Relaxed structures from a DFT study of interstitial Cl near the interface of amorphous Al2O3 on amorphous InGaZnO4

They can include metastable forms and reference structures, such as a clean host or a free molecule. Learned potentials proposed many of the starting structures, and made any amorphous part.

A periodic cell (Al52ClGa20In20O158Zn20, net moment 1 μB), relaxed in HSE06:
271
Lattice="11 0 0 0 11 0 0 0 25.6374" pbc="T T T"
O 7.575 9.473 0.221
O 0.265 9.922 0.234
Ga 8.312 3.769 0.297
In 2.59 3.964 0.483
O 5.706 7.206 0.646
Zn 6.925 0.236 0.674
Zn 3.543 0.569 0.68
In 9.409 9.096 1.032
Ga 5.689 5.32 1.057
O 8.99 5.343 1.071
In 10.962 6.15 1.143
In 3.586 7.536 1.059
O 1.4 7.73 1.12
O 5.834 3.24 1.166
O 3.838 5.413 1.281
O 9.092 2.7 1.604
Zn 0.002 2.905 1.614
O 3.338 9.846 1.608
O 0.391 0.974 1.724
O 3.059 2.228 1.65
Zn 1.462 9.67 1.821
O 0.927 4.495 2.178
O 5.824 0.318 2.347
O 9.656 7.561 2.501
O 8.793 10.6 2.454
Ga 5.809 2.142 2.568
O 6.38 5.582 2.845
Zn 8.442 5.834 2.914
Ga 10.357 0.317 3.074
O 4.285 7.725 3.062
Ga 2.843 2.047 3.449
Zn 8.865 2.892 3.506
O 0.404 9.756 3.479
In 4.24 9.907 3.496
O 1.053 6.731 3.699
O 7.166 2.116 3.813
O 4.601 2.703 3.88
Ga 10.747 8.005 3.924
Zn 4.995 4.71 3.966
Ga 1.347 4.892 3.963
In 7.355 10.943 4.094
O 2.891 0.39 4.189
O 9.334 4.584 4.239
Zn 2.873 7.133 4.239
In 6.009 7.357 4.255
O 1.629 3.037 4.359
O 6.011 9.411 4.404
O 10.116 1.488 4.473
O 3.213 5.206 4.561
O 7.898 6.937 4.947
O 2.934 8.847 5.101
Zn 1.566 10.194 5.059
Ga 5.719 2.464 5.489
O 6.18 4.267 5.529
O 8.737 10.121 5.453
Zn 0.149 2.996 5.675
O 10.633 8.185 5.713
O 6.542 0.907 5.892
O 0.878 4.963 5.898
In 8.27 5.054 5.917
O 5.048 6.874 6.093
In 2.807 4.128 6.399
In 9.755 0.579 6.46
In 8.644 8.276 6.494
O 4.154 2.428 6.58
Zn 0.301 6.619 6.694
O 0.779 10.771 6.752
In 3.856 8.339 6.895
Zn 2.77 1 7.044
O 9.774 2.639 7.042
O 1.529 2.59 7.181
O 4.113 10.455 7.216
Zn 5.681 5.447 7.348
O 9.408 6.38 7.283
O 1.708 7.762 7.625
In 6.39 10.897 7.637
O 7.059 8.88 7.716
O 7.5 4.506 7.767
Ga 0.789 9.365 7.977
O 8.458 0.482 8.128
O 4.013 4.584 8.051
In 8.129 2.639 8.499
Ga 4.433 2.752 8.539
O 6.115 1.972 8.596
In 0.286 3.046 8.801
O 10.142 9.103 8.778
Zn 8.682 5.613 8.947
O 4.206 8.384 8.96
O 3.321 1.228 9.073
Ga 3.882 10.284 9.101
O 5.961 6.168 9.235
O 1.997 9.824 9.368
In 6.337 8.221 9.541
O 9.536 3.914 9.621
Zn 2.252 7.651 9.586
O 10.957 1.194 9.689
O 5.67 10.5 9.675
In 9.359 10.944 9.988
Zn 1.683 0.571 10.139
O 1.679 3.899 10.072
Ga 4.636 5.335 10.191
O 8.399 7.078 10.219
O 4.537 3.471 10.338
Ga 10.046 7.96 10.34
O 0.518 6.902 10.431
Zn 6.199 1.263 10.511
O 8.116 1.688 10.507
O 3.23 6.477 10.742
Ga 2.946 3.045 11.199
O 7.976 9.955 11.268
O 10.188 9.486 11.431
In 1.212 5.309 11.632
O 5.903 8.444 11.621
O 2.319 1.404 11.744
In 9.224 2.95 11.651
Zn 7.342 6.066 11.687
O 5.414 5.844 11.917
O 3.394 9.351 11.91
Ga 4.334 7.487 11.959
O 5.253 1.345 12.185
O 0.05 3.4 12.371
O 8.219 4.559 12.435
Zn 4.632 10.615 12.476
O 2.837 4.258 12.554
Ga 7.138 9.222 12.772
O 10.252 0.823 12.874
Ga 0.987 1.479 12.988
Ga 10.692 9.918 13.206
Cl 8.416 7.548 13.28
Zn 4.381 4.921 13.448
Ga 2.429 8.944 13.425
O 3.477 7.302 13.541
O 0.695 8.283 13.517
O 0.44 5.585 13.588
Ga 5.99 2.056 13.684
O 7.845 2.164 13.715
O 6.193 10.281 13.902
O 1.42 10.69 13.858
O 5.936 3.85 13.982
Al 7.794 4.061 14.084
Al 0.094 3.96 14.17
O 1.054 2.494 14.433
O 9.508 9.979 14.617
Al 0.609 6.927 14.663
In 9.295 1.133 14.886
O 9.458 3.698 14.888
O 3.146 9.219 15.144
O 7.511 5.486 15.162
O 5.314 1.439 15.335
O 4.129 5.578 15.375
Al 3.767 7.444 15.4
O 5.645 7.474 15.504
Al 6.161 10.888 15.603
O 2.01 6.716 15.662
O 10.199 7.17 15.668
Al 1.924 10.381 15.677
O 3.081 3.352 15.917
Al 5.837 5.685 15.888
Al 9.825 8.916 16.001
O 0.678 4.257 16.073
Al 2.489 5.021 16.113
O 7.77 0.329 16.201
Al 1.444 2.495 16.164
Al 8.61 6.473 16.199
O 2.235 0.938 16.323
O 8.218 8.251 16.434
O 0.456 9.605 16.392
O 10.555 1.855 16.536
Al 4.62 2.727 16.451
Al 9.838 3.552 16.73
O 5.753 4.069 16.834
O 5.517 9.755 16.776
Al 6.512 8.201 16.907
O 8.093 2.792 17.266
O 9.009 5.104 17.278
O 6.81 6.301 17.436
O 3.887 7.638 17.367
Al 7.306 4.328 17.653
O 2.714 10.12 17.727
Al 7.876 1.13 17.786
O 4.305 1.856 17.938
O 2.487 5.199 17.883
Al 4.192 9.282 17.856
O 1.562 2.549 18.089
Al 0.963 9.545 18.119
Al 2.637 0.996 18.169
Al 2.703 6.849 18.402
O 10.36 3.488 18.546
O 1.349 7.915 18.616
O 10.205 9.076 18.647
O 6.489 0.504 18.679
Al 10.89 1.758 18.653
Al 1.162 4.275 18.703
O 6.694 8.465 18.708
O 0.866 0.183 18.849
O 9.314 0.789 18.755
O 0.138 5.719 19.01
Al 7.22 6.782 19.178
Al 9.464 5.018 19.26
Al 10.688 7.422 19.34
O 7.498 4.676 19.388
O 8.949 6.811 19.382
Al 5.111 1.469 19.496
O 4.545 9.327 19.648
Al 9.477 10.297 19.682
Al 6.373 9.939 19.801
O 3.336 0.849 19.913
O 3.467 6.708 19.989
O 1.922 4.204 20.378
O 5.959 6.358 20.358
O 0.461 1.903 20.461
O 5.967 2.772 20.476
O 7.986 10.137 20.514
Al 0.969 0.189 20.738
Al 4.853 7.739 20.745
Al 6.173 4.595 20.794
O 5.569 0.321 20.906
O 2.042 9.74 20.871
O 9.772 4.679 20.989
Al 3.744 10.424 20.97
Al 2.964 5.45 21.102
O 0.085 7.471 21.069
O 10.422 10.401 21.118
Al 1.315 2.972 21.5
O 6.209 8.748 21.465
O 4.396 4.559 21.674
Al 6.597 1.637 21.822
Al 0.062 5.76 21.834
Al 1.653 8.161 21.794
O 3.621 8.262 22.005
Al 7.591 9.598 22.144
O 1.833 6.277 22.171
O 8.252 2.332 22.26
O 7.183 4.841 22.323
Al 8.856 4.175 22.412
O 2.706 2.432 22.52
O 0.998 0.469 22.553
O 0.477 3.975 22.649
O 3.862 10.915 22.776
Al 4.157 3.338 22.923
Al 10.603 10.243 22.89
O 7.005 0.094 23.016
O 9.061 9.07 23.002
O 5.608 2.352 23.144
O 9.803 5.917 23.128
Al 2.47 0.837 23.319
O 0.768 8.866 23.291
O 5.039 6.474 23.614
Al 4.158 7.941 23.631
Al 6.579 5.768 23.71
Al 5.357 10.852 23.735
Al 9.295 7.454 23.763
Al 8.689 1.71 23.874
O 9.988 0.531 24.194
O 9.315 3.53 24.201
O 7.592 7.165 24.188
O 5.376 9.145 24.244
Al 0.1 3.942 24.327
O 4.074 3.475 24.686
O 2.843 8.077 24.766
O 2.14 0.536 24.978
Al 5.718 2.639 25.03
Al 1.051 8.41 25.016
O 6.703 4.625 25.105
O 5.198 0.81 25.239
O 7.501 1.96 25.188
O 1.007 5.138 25.221
O 10.278 7.671 25.229
Al 6.564 8.223 25.182
O 0.579 2.58 25.332
Al 0.432 0.755 25.495

A periodic cell (Al52ClGa20In20O158Zn20, charge -1), relaxed in HSE06:
271
Lattice="11 0 0 0 11 0 0 0 25.6374" pbc="T T T"
O 7.59 9.462 0.219
O 0.288 9.905 0.219
Ga 8.329 3.759 0.312
In 2.599 3.952 0.482
Zn 6.925 0.224 0.681
Zn 3.571 0.579 0.715
O 5.741 7.164 0.654
In 3.606 7.52 1.044
In 9.43 9.086 1.027
Ga 5.695 5.277 1.092
O 8.987 5.335 1.1
O 1.412 7.716 1.111
O 5.862 3.215 1.204
In 10.967 6.14 1.155
O 3.845 5.401 1.257
O 9.145 2.685 1.58
Zn 0.051 2.877 1.603
O 3.372 9.819 1.578
O 0.411 0.95 1.707
O 3.049 2.236 1.661
Zn 1.498 9.668 1.812
O 0.944 4.477 2.161
O 5.819 0.324 2.326
O 8.833 10.572 2.449
O 9.657 7.55 2.497
Ga 5.874 2.139 2.648
O 6.379 5.52 2.881
Zn 8.458 5.824 2.96
O 4.282 7.686 3.032
Ga 10.387 0.305 3.07
Ga 2.878 2.056 3.473
Zn 8.92 2.876 3.484
O 0.42 9.739 3.457
In 4.271 9.887 3.48
O 1.042 6.708 3.658
O 7.285 2.037 3.804
O 4.63 2.666 3.924
Ga 1.357 4.875 3.94
Ga 10.764 7.999 3.904
In 7.361 10.9 4.048
O 2.87 0.353 4.094
Zn 5.016 4.628 4.05
Zn 2.87 7.105 4.186
In 6.002 7.282 4.231
O 6.08 9.307 4.244
O 9.369 4.552 4.263
O 1.623 3.029 4.369
O 10.165 1.46 4.478
O 3.211 5.193 4.546
O 7.898 6.87 4.952
O 2.918 8.82 5.031
Zn 1.587 10.202 5.04
O 8.662 10.164 5.538
Zn 0.057 3.055 5.639
O 6.182 4.165 5.593
O 6.187 0.673 5.676
Ga 5.618 2.389 5.742
O 10.62 8.209 5.686
O 0.844 4.994 5.862
In 8.282 4.989 5.951
O 5.027 6.876 6.081
In 2.72 4.151 6.4
In 9.74 0.623 6.483
O 3.91 2.409 6.529
In 8.636 8.261 6.486
Zn 0.291 6.645 6.681
O 0.75 10.792 6.726
In 3.796 8.335 6.854
Zn 2.577 1.018 7.033
O 9.596 2.72 6.953
O 3.862 10.456 7.125
O 1.355 2.635 7.197
O 9.426 6.386 7.272
Zn 5.655 5.477 7.361
In 6.457 10.913 7.533
O 1.698 7.771 7.603
O 7.028 8.875 7.684
O 7.471 4.631 7.824
O 6.078 2.121 7.94
Ga 0.754 9.362 7.941
O 3.979 4.585 7.996
O 8.444 0.518 8.162
In 8.03 2.708 8.486
Ga 4.411 2.755 8.475
O 10.11 9.088 8.717
In 0.213 3.124 8.828
O 4.152 8.438 8.931
Zn 8.666 5.715 8.961
Ga 3.806 10.348 8.98
O 3.251 1.295 9.079
O 5.918 6.242 9.237
O 1.94 9.872 9.333
In 6.275 8.301 9.514
O 5.587 10.625 9.473
O 9.516 4.003 9.618
Zn 2.283 7.699 9.594
O 10.834 1.281 9.743
Zn 1.552 0.605 10.05
O 1.677 3.885 10.09
In 9.292 10.935 10.092
Ga 4.692 5.341 10.235
O 4.589 3.472 10.257
O 8.436 7.144 10.252
Ga 10.108 7.998 10.329
O 7.966 1.879 10.438
O 0.565 6.898 10.393
Zn 6.407 0.793 10.839
O 3.249 6.476 10.758
Ga 3.002 3.029 11.118
O 7.684 10.322 11.232
O 10.376 9.521 11.346
In 9.164 3.047 11.594
In 1.327 5.356 11.613
O 5.881 8.431 11.568
O 2.305 1.375 11.711
Zn 7.377 6.187 11.757
O 3.302 9.343 11.884
O 5.439 5.831 11.953
Ga 4.359 7.493 11.975
Zn 3.813 0.085 12.232
O 5.151 1.36 12.21
O 0.017 3.324 12.369
O 2.899 4.202 12.51
O 8.215 4.624 12.475
Ga 7.013 9.441 12.665
O 10.222 0.778 12.844
Ga 0.882 1.554 12.912
Ga 10.713 9.893 13.14
Cl 8.307 7.738 13.278
Zn 4.441 4.833 13.449
Ga 2.43 8.903 13.44
O 0.49 5.54 13.548
O 3.492 7.3 13.543
O 0.698 8.252 13.525
Ga 6.007 1.907 13.735
O 7.86 2.139 13.695
O 1.46 10.689 13.819
O 5.939 3.739 14.007
O 6.332 10.455 13.976
Al 7.769 4.029 14.085
Al 0.089 3.937 14.166
O 1.076 2.477 14.414
Al 0.619 6.883 14.639
O 9.589 9.975 14.612
In 9.286 1.083 14.87
O 9.453 3.7 14.887
O 7.489 5.47 15.161
O 3.126 9.191 15.169
O 5.346 1.431 15.436
O 4.139 5.555 15.361
Al 3.769 7.429 15.408
O 5.643 7.465 15.537
O 2.014 6.684 15.649
O 10.197 7.13 15.62
Al 1.899 10.374 15.634
Al 6.208 10.885 15.666
O 3.088 3.325 15.927
Al 5.832 5.684 15.915
Al 9.851 8.885 15.964
O 0.685 4.239 16.056
Al 2.497 4.996 16.106
Al 1.444 2.468 16.155
Al 8.616 6.449 16.174
O 7.827 0.306 16.26
O 2.226 0.906 16.334
O 8.25 8.228 16.442
O 0.473 9.572 16.405
O 10.559 1.845 16.522
Al 4.631 2.726 16.485
Al 9.838 3.535 16.723
O 5.54 9.735 16.808
O 5.747 4.078 16.874
Al 6.542 8.192 16.919
O 8.097 2.792 17.278
O 9.021 5.098 17.274
O 3.882 7.619 17.374
O 6.826 6.293 17.452
Al 7.317 4.33 17.663
Al 7.901 1.135 17.817
O 2.734 10.113 17.78
O 2.492 5.181 17.878
Al 4.2 9.26 17.863
O 4.296 1.861 17.975
O 1.566 2.534 18.09
Al 0.983 9.532 18.13
Al 2.643 0.975 18.182
Al 2.707 6.827 18.41
O 10.371 3.479 18.544
O 1.359 7.896 18.623
O 6.5 0.505 18.692
Al 10.906 1.751 18.669
Al 1.176 4.258 18.708
O 6.727 8.455 18.723
O 10.229 9.069 18.683
O 9.331 0.799 18.793
O 0.872 0.174 18.861
O 0.156 5.703 19.026
Al 7.243 6.772 19.189
Al 9.48 5.003 19.267
O 7.519 4.663 19.399
O 8.969 6.793 19.398
Al 10.703 7.411 19.354
Al 5.115 1.458 19.516
O 4.569 9.307 19.658
Al 9.498 10.295 19.7
Al 6.391 9.931 19.807
O 3.335 0.834 19.943
O 3.486 6.688 19.99
O 1.948 4.186 20.38
O 5.977 6.343 20.363
O 0.483 1.895 20.474
O 5.984 2.758 20.49
O 8.002 10.133 20.526
Al 0.994 0.179 20.748
Al 4.874 7.725 20.748
Al 6.191 4.581 20.804
O 5.581 0.305 20.915
O 2.053 9.717 20.877
O 9.788 4.656 20.995
Al 3.756 10.398 20.981
Al 2.985 5.434 21.106
O 0.099 7.454 21.082
O 10.44 10.402 21.137
Al 1.345 2.959 21.509
O 6.23 8.73 21.474
O 4.415 4.544 21.68
Al 6.611 1.619 21.836
Al 0.079 5.741 21.838
Al 1.667 8.144 21.802
O 3.641 8.249 22.005
O 1.852 6.262 22.171
Al 7.607 9.585 22.153
O 8.269 2.314 22.269
O 7.199 4.828 22.332
Al 8.869 4.16 22.418
O 2.733 2.421 22.532
O 1.029 0.455 22.564
O 0.504 3.967 22.651
O 3.882 10.892 22.785
Al 4.183 3.328 22.938
Al 10.624 10.231 22.902
O 7.014 0.074 23.024
O 9.077 9.054 23.007
O 9.817 5.9 23.127
O 5.633 2.345 23.154
Al 2.5 0.825 23.333
O 0.784 8.849 23.293
O 5.054 6.45 23.608
Al 4.178 7.919 23.63
Al 6.592 5.744 23.729
Al 9.308 7.437 23.765
Al 5.372 10.827 23.752
Al 8.709 1.702 23.887
O 10.007 0.518 24.194
O 9.333 3.52 24.203
O 7.607 7.143 24.194
Al 0.117 3.929 24.327
O 5.393 9.118 24.257
O 4.097 3.461 24.698
O 2.856 8.048 24.753
O 2.174 0.522 24.99
Al 1.066 8.389 25.018
Al 5.742 2.628 25.053
O 6.714 4.591 25.113
O 5.21 0.8 25.237
O 7.521 1.943 25.197
O 1.009 5.13 25.222
O 10.289 7.654 25.228
Al 6.585 8.199 25.199
O 0.61 2.561 25.311
Al 0.46 0.736 25.489

A periodic cell (Al52Ga20In20O158Zn20), relaxed in r2SCAN:
270
Lattice="11 0 0 0 11 0 0 0 25.6374" pbc="T T T"
O 7.59 9.482 0.24
Ga 8.317 3.752 0.325
O 0.296 9.923 0.257
In 2.59 3.953 0.509
Zn 6.954 0.249 0.703
Zn 3.568 0.547 0.7
O 5.736 7.186 0.673
Ga 5.713 5.299 1.086
O 8.999 5.326 1.099
In 3.61 7.523 1.081
O 1.42 7.727 1.148
In 9.432 9.102 1.061
O 5.864 3.229 1.184
In 10.977 6.147 1.178
O 3.859 5.393 1.326
O 9.099 2.662 1.62
O 3.361 9.827 1.624
O 3.112 2.206 1.665
Zn 0.003 2.9 1.657
O 0.42 0.976 1.764
Zn 1.485 9.654 1.849
O 0.964 4.472 2.18
O 5.837 0.295 2.372
O 9.669 7.551 2.528
O 8.811 10.605 2.487
Ga 5.81 2.127 2.586
O 6.426 5.554 2.868
Zn 8.478 5.821 2.953
Ga 10.38 0.318 3.119
O 4.346 7.703 3.085
Ga 2.869 2.036 3.46
Zn 8.88 2.882 3.523
O 0.415 9.74 3.493
In 4.283 9.895 3.516
O 1.057 6.698 3.698
O 7.179 2.11 3.828
O 4.62 2.706 3.911
Zn 5.019 4.722 3.993
Ga 1.352 4.86 3.982
Ga 10.758 7.986 3.96
In 7.404 10.934 4.15
O 2.936 0.394 4.239
O 9.406 4.559 4.248
Zn 2.888 7.11 4.206
O 1.625 3.003 4.348
In 6.095 7.347 4.275
O 10.106 1.472 4.527
O 6.041 9.409 4.481
O 3.227 5.191 4.58
O 7.992 6.932 4.972
Zn 1.589 10.192 5.046
O 2.943 8.827 5.062
Ga 5.772 2.462 5.5
O 6.232 4.262 5.532
O 8.782 10.099 5.525
Zn 0.154 2.938 5.661
O 10.721 8.17 5.754
O 6.637 0.933 5.948
O 0.888 4.913 5.916
In 8.316 5.021 5.939
O 5.106 6.812 6.092
In 2.84 4.134 6.441
In 9.76 0.56 6.583
O 4.196 2.432 6.607
In 8.745 8.275 6.628
Zn 0.333 6.56 6.71
O 0.823 10.78 6.736
In 3.902 8.293 6.844
Zn 2.789 0.979 6.966
O 9.756 2.669 7.06
O 1.545 2.568 7.173
O 4.116 10.428 7.16
O 9.45 6.307 7.306
Zn 5.736 5.459 7.385
O 1.791 7.679 7.554
O 7.029 8.837 7.714
In 6.424 10.868 7.669
O 7.473 4.514 7.81
Ga 0.798 9.26 7.829
O 4.074 4.595 8.111
O 8.492 0.454 8.285
In 8.098 2.634 8.524
O 10.128 8.911 8.512
O 6.119 1.862 8.643
Ga 4.472 2.684 8.563
In 0.261 3.125 8.751
O 4.186 8.304 8.933
O 3.296 1.184 9.048
Zn 8.627 5.673 8.977
Ga 3.816 10.212 9.023
O 6.026 6.178 9.348
O 1.945 9.781 9.287
Zn 2.274 7.622 9.532
O 9.548 4.028 9.608
In 6.349 8.285 9.595
O 10.903 1.288 9.685
O 5.545 10.402 9.671
Zn 1.598 0.578 9.924
O 1.691 3.907 10.047
Ga 4.602 5.292 10.131
Ga 10.102 7.981 10.184
In 9.33 0.1 10.332
O 4.54 3.424 10.337
O 0.536 6.859 10.302
O 8.413 7.158 10.259
Zn 6.33 0.996 10.606
O 8.072 1.892 10.555
O 3.207 6.446 10.746
Ga 2.938 3.037 11.153
O 7.635 10.285 11.188
O 10.361 9.468 11.252
In 9.176 3.222 11.591
In 1.293 5.371 11.588
Zn 7.198 6.146 11.595
O 2.305 1.338 11.663
O 6.115 8.142 11.798
O 5.317 5.707 11.934
O 3.447 9.306 11.854
Ga 4.372 7.395 11.996
Zn 3.839 0.098 12.116
O 5.218 1.32 12.185
O 0.044 3.335 12.34
O 8.199 4.79 12.475
O 2.792 4.158 12.58
Ga 6.826 9.633 12.603
O 10.207 0.725 12.676
Ga 0.862 1.531 12.84
Ga 10.721 9.858 13.046
O 0.709 8.243 13.425
Ga 2.45 8.919 13.376
Zn 4.366 4.774 13.463
O 0.444 5.548 13.512
O 3.434 7.28 13.527
Ga 6.02 1.929 13.712
O 7.875 2.18 13.655
O 1.432 10.678 13.752
O 5.932 3.756 13.979
O 6.296 10.442 14.043
Al 0.077 3.941 14.15
Al 7.748 4.102 14.063
O 0.951 2.395 14.393
O 9.47 9.904 14.422
Al 0.596 6.901 14.578
In 9.277 1.071 14.807
O 9.419 3.765 14.853
O 7.442 5.568 15.084
O 3.086 9.198 15.131
O 4.101 5.569 15.345
O 5.353 1.466 15.423
Al 3.721 7.443 15.393
O 10.123 7.167 15.479
O 5.594 7.505 15.508
O 1.961 6.699 15.63
Al 1.862 10.383 15.589
Al 6.184 10.922 15.722
O 3.053 3.326 15.865
Al 5.797 5.725 15.889
Al 9.774 8.912 15.852
O 0.668 4.235 15.998
Al 1.407 2.463 16.12
Al 2.457 5.003 16.075
Al 8.585 6.472 16.13
O 7.844 0.291 16.247
O 2.2 0.91 16.295
O 0.38 9.622 16.334
O 8.197 8.254 16.375
O 10.502 1.848 16.487
Al 4.602 2.754 16.456
Al 9.785 3.543 16.692
O 5.722 4.109 16.836
O 5.488 9.757 16.821
Al 6.501 8.216 16.902
O 8.057 2.809 17.245
O 8.982 5.121 17.23
O 6.79 6.322 17.429
O 3.845 7.624 17.357
Al 7.28 4.348 17.653
O 2.677 10.113 17.739
Al 7.896 1.152 17.801
O 4.265 1.883 17.945
O 2.465 5.181 17.851
Al 4.145 9.265 17.864
O 1.529 2.542 18.057
Al 0.912 9.551 18.079
Al 2.61 0.982 18.155
Al 2.663 6.832 18.392
O 10.334 3.492 18.515
O 1.313 7.913 18.563
O 6.479 0.527 18.658
Al 10.878 1.768 18.678
Al 1.153 4.266 18.7
O 6.726 8.486 18.703
O 10.189 9.089 18.679
O 0.841 0.186 18.842
O 9.305 0.826 18.804
O 0.132 5.716 18.997
Al 7.219 6.801 19.174
Al 9.457 5.016 19.262
Al 10.679 7.429 19.34
O 7.503 4.675 19.384
O 8.946 6.807 19.389
Al 5.094 1.484 19.491
O 4.541 9.315 19.649
Al 9.469 10.312 19.705
Al 6.369 9.949 19.789
O 3.308 0.85 19.915
O 3.433 6.708 19.981
O 5.943 6.357 20.337
O 1.919 4.196 20.373
O 0.461 1.908 20.466
O 5.968 2.773 20.477
O 7.971 10.161 20.53
Al 0.977 0.185 20.738
Al 4.839 7.735 20.746
Al 6.171 4.598 20.794
O 5.553 0.32 20.891
O 2.047 9.73 20.878
O 9.781 4.67 20.99
Al 3.745 10.431 20.972
Al 2.958 5.445 21.103
O 0.098 7.464 21.067
O 10.424 10.41 21.137
Al 1.322 2.966 21.513
O 6.207 8.732 21.472
O 4.398 4.564 21.67
Al 6.595 1.627 21.83
Al 0.065 5.756 21.847
Al 1.661 8.155 21.807
O 3.621 8.236 22.021
O 1.834 6.262 22.19
Al 7.587 9.586 22.153
O 8.26 2.321 22.271
O 7.191 4.844 22.319
Al 8.862 4.165 22.416
O 2.723 2.436 22.527
O 1.016 0.474 22.559
O 0.479 3.964 22.665
O 3.873 10.904 22.787
Al 4.165 3.355 22.94
Al 10.614 10.246 22.906
O 6.987 0.081 23.019
O 9.065 9.069 23.015
O 9.805 5.915 23.136
O 5.622 2.371 23.151
Al 2.488 0.84 23.334
O 0.778 8.864 23.305
O 5.037 6.435 23.633
Al 4.166 7.909 23.645
Al 6.592 5.756 23.724
Al 9.302 7.453 23.782
Al 5.358 10.822 23.765
Al 8.712 1.711 23.891
O 10.01 0.529 24.218
O 9.326 3.524 24.217
O 7.599 7.158 24.207
Al 0.111 3.946 24.35
O 5.382 9.116 24.269
O 4.081 3.474 24.707
O 2.852 8.062 24.781
O 2.162 0.539 24.997
Al 5.73 2.635 25.039
Al 1.065 8.401 25.033
O 6.719 4.605 25.11
O 7.514 1.942 25.202
O 1.016 5.16 25.225
O 10.289 7.67 25.249
Al 6.585 8.219 25.215
O 5.21 0.802 25.254
O 0.601 2.587 25.365
Al 0.456 0.757 25.528
